Simulation summary

Cu$_3$SF (P2$_1$2$_1$2$_1$) by r²SCAN+rVV10 -> magnetic moment 0.00 μB/atom
Tl2Hg3Te4 (C2/c) by r²SCAN+rVV10 -> density 8.72 g/cm³, energy above competing phases -18 meV/atom, cohesive energy 2.12 eV/atom
Bi$_2$O$_2$(SO$_3$) (Pnma) by r²SCAN+rVV10 -> formation energy -1.38 eV/atom
zirconium vanadium oxide (ZrV$_2$O$_6$) (Pbcn) by r²SCAN+U -> largest atomic moment 0.78 μB, magnetisation 0.25 T, lead of parallel spins over the best other order 1 meV per magnetic atom
Fe$_{32}$AsS$_{31}$ (P4mm) by r²SCAN -> largest atomic moment 3.04 μB, magnetisation 0.01 T
tantalum niobium selenide (TaNb$_2$Se$_5$) (Cc) by r²SCAN+rVV10 -> formation energy -0.99 eV/atom
CdTeS$_3$ (P2$_1$/c) by r²SCAN -> mass that the first step takes up as O2 19.0 %
intermetallic Ni$_{11}$Ir (P4/mmm) by r²SCAN -> volume 10.9 Å³/atom
CaMnGeO$_4$ (Pnma) by r²SCAN+U+rVV10 -> density 4.13 g/cm³
SnGe (P21/m), (111) surface by r²SCAN -> ionization potential 4.29 eV
MgBeSi$_2$N$_4$ (I-4) by r²SCAN+rVV10 -> volume 9.4 Å³/atom
ScBePS (P3m1) by r²SCAN+rVV10 -> density 2.88 g/cm³, energy above competing phases 105 meV/atom, cohesive energy 5.05 eV/atom
YFe$_2$GeC (Cmcm) by r²SCAN -> volume 14.2 Å³/atom
Cu$_9$Mg$_8$Fe$_3$Sb$_4$O$_{27}$ (Cm) by r²SCAN+U -> bulk modulus 131 GPa
terbium indium zirconium sulfide (TbInZrS$_5$) (P2$_1$/c) by r²SCAN+rVV10 -> formation energy -1.62 eV/atom
copper vanadium oxide (CuV$_8$O$_{20}$) (P-1) by r²SCAN -> calculated band gap 0.00 eV
TbFe2SiC (Cmcm) by r²SCAN -> spin polarisation of a current along its best direction 0.00 %, largest altermagnetic splitting 0.00 eV, mean altermagnetic splitting 0.000 eV, lead of the best altermagnetic order over the best other -121.7 meV per magnetic atom
titanium manganese copper oxide (Ti$_{13}$Mn$_5$Cu$_6$O$_4$) (R-3m), compare: mixture by DFT-LDA -> volume in LDA 11.70 Å³ per atom, formation energy in LDA -0.995 eV per atom, largest moment on an atom in LDA 0.00 μB
molybdenum cobalt palladium phosphide (MoCoPd$_3$P$_5$) (Pbca) by r²SCAN+rVV10 -> density 7.18 g/cm³, energy above competing phases 155 meV/atom, cohesive energy 4.61 eV/atom, states at Fermi level 0.39 per eV per atom
In2RuVO8 (P2/c) by r²SCAN -> largest atomic moment 1.39 μB, magnetisation 0.00 T, lead of parallel spins over the best other order -55 meV per magnetic atom
cobalt rhodium oxide (CoRh$_2$O$_4$) (Fd-3m), start: r²SCAN by DFT (r²SCAN) -> band gap of the r2SCAN run from which G0W0 starts 1.05 eV
PtO$_2$(NO$_2$)(NO$_3$) (P-3) by r²SCAN+rVV10 -> formation energy -0.29 eV/atom
copper cobalt gold selenide (CuCoAuSe$_3$) (Pm) by r²SCAN+rVV10 -> formation energy -0.19 eV/atom
Cu3Co4O7 (R3m) by r²SCAN+U -> largest atomic moment 2.31 μB, magnetisation 0.00 T, lead of parallel spins over the best other order -128 meV per magnetic atom
barium scandium chromium nitride (Ba$_2$ScCrN$_4$) (P-1) by r²SCAN -> volume 16.9 Å³/atom
yttrium magnesium ruthenium oxide (Y$_2$MgRuO$_6$) (P2$_1$/m) by r²SCAN (remark: the magnetic order is undecided) -> magnetic moment 0.00 μB/atom
neodymium sulfide (NdS$_2$) (Pnma) by r²SCAN -> formation energy -2.03 eV/atom [measured: NdS2 (phase not stated): formation enthalpy = -138.8 kcal/mol (298 K)]
ZnIn2P2Te (Pmn21) by AMSET (on r²SCAN's bands) -> mobility of electrons in the cell 1510.7 cm²/(V s), mobility of holes in the cell 150.2 cm²/(V s)
sodium molybdenum nitride (Na$_3$MoN$_3$) (C2/m) by r²SCAN -> density 3.25 g/cm³, cohesive energy 3.80 eV/atom
yttrium oxide (Y$_3$O$_4$) (Fd-3m) by r²SCAN -> magnetic moment 0.05 μB/atom
Nb3S4 (R-3) by r²SCAN+rVV10 -> mean voltage with Li down to 0.05 V 1.12 V, capacity for Li down to 0.05 V 527 mAh/g, change of volume with Li down to 0.05 V 59 %
manganese technetium oxide (MnTc$_3$O$_8$) (C222), (101)-oriented surface by r²SCAN -> work function 4.87 eV